First-principles data

r²SCAN+rVV10 run on rutile GeO2 (space group P42/mnm), face: (1 0 1), rich: Ge finished: γ_(101) (most stable termination, Ge-rich limit) = 0.64 J/m²